r2SCAN+rVV10 run on TiN(100) (clean surface), (2,4-dimethylpentadienyl)(ethylcyclopentadienyl)ruthenium adsorbed on a full inhibitor layer of aniline (bound by aniline → C6H6N* + ½ H2; 4.5 per nm²), less one molecule per cell,, slab cell with a surface area of 1.78 nm² (remark: its electronic state is in doubt) finished: nearest-neighbor distance from the molecule's Ru to inhibitor H = 3.07 angstrom, precursor Ru height above the top non-hydrogen atom of the undisturbed layer = 2.3 angstrom, q_Bader of the adsorbed molecule = 0.00 e
r2SCAN+rVV10 run on bare (0001) face of ruthenium, bis(ethylcyclopentadienyl)ruthenium adsorbed on a full inhibitor layer of 1,3-dimethylimidazol-2-ylidene (bound by IMe → C5H7N2* + ½ H2; 3.8 per nm²), slab cell with a surface area of 1.57 nm² finished: nearest-neighbor distance from the molecule's Ru to inhibitor H = 3.04 angstrom, precursor Ru height above the top non-hydrogen atom of the undisturbed layer = 2.9 angstrom, q_Bader of the adsorbed molecule = 0.00 e
r2SCAN+rVV10 run on amorphous SiO₂ surface with an OH density of 4.1 nm⁻², RuO4 adsorbed on a full inhibitor layer of octylphosphonic acid (bound by OctPO3H2 + OH* → PC8H18O3* + H2O; 4.1 per nm²), less one molecule per cell,, slab cell with a surface area of 1.45 nm² (remark: one patch of a glass that a learned potential made; the reference layer relaxed to a lower form; the slab has a lower form) finished: nearest-neighbor distance from the molecule's Ru to inhibitor H = 2.99 angstrom, precursor Ru height above the top non-hydrogen atom of the undisturbed layer = -1.8 angstrom, q_Bader of the adsorbed molecule = -0.06 e